At the HSE06 on r2SCAN geometries level, an O atom (bonded to 3 In and 1 Ga; 2.90 Å from the defect) at an O vacancy holding one H (charge +1; as H on metal; the missing O was bonded to 3 In and 1 Ga; nearest metals In at 2.1 Å, In at 2.4 Å, In at 2.5 Å, Ga at 3.2 Å and Ga at 3.4 Å) in a-In-Ga-O (cation ratio In:Ga = 3:1) (remark: such values missed their lab check; a learned potential made the glass; includes a lasting rearrangement of the glass) shows a ¹⁷O quadrupolar coupling constant C_Q of -3.16 MHz.

According to CCSD(T)//ωB97X-D3(BJ), the gas-phase dissociation ScEtCl2 → ScEtCl + Cl (remark: not checked against measurements) has a BDE(0 K) of 5.51 eV.